Formula	Symmetry	Case	Functional	Result
CsUTiTe$_{5}$	Pmma	under biaxial strain of +2.4% in the (001) plane, other dimensions fixed	r2SCAN	density of states within about 0.4 eV of the Fermi level 0.530 states/eV per atom; spin polarisation near the Fermi level 45.60 %; largest spin moment on one atom 2.282 μB; mean in-plane stress, positive in tension 1.140 GPa
CoRhNiAg	Cmm2	-	PBEsol	volume 13.1 Å³ per atom
VSn3Se8	P-3m1	-	rev-vdW-DF2	volume 24.7 Å³ per atom
Rb$_{2}$AgBiBr$_{6}$	Fm$\bar{3}$m	-	HSE06@PBE	calculated smallest direct gap 3.244 eV
NiCo$_{2}$Ge$_{2}$	P4/mbm	at p = 10 GPa	vdW-DF-C09	density of states within about 0.2 eV of the Fermi level 0.665 states/eV per atom
Sn$_{2}$GeC$_{5}$	Amm2	-	r2SCAN	density 6.254 g/cm³; mean distance to the nearest neighbour 1.838 Å; lattice constant a 3.271 Å; lattice constant b 6.406 Å; lattice constant c 9.380 Å; mean distance from the C site to its 4 nearest neighbours 1.960 Å
perovskite KTaO$_{3}$	-	under +2.25% shear between [110] and [001]	vdW-DF2	energy relative to the unstrained cell 2.048 meV/atom; shear stress 2.154 GPa
K$_{6}$AsBi	P$\bar{6}$m2	-0.5% isotropic strain within the (10$\bar{1}$0) plane	HSE06	lattice constant c 10.59 Å; density 2.600 g/cm³; mean distance to the nearest neighbour 3.436 Å; shortest distance from Bi to its first shell of neighbours 3.466 Å; longest distance from Bi to its first shell of neighbours 3.973 Å; strain normal to the (10-10) plane 0.349 %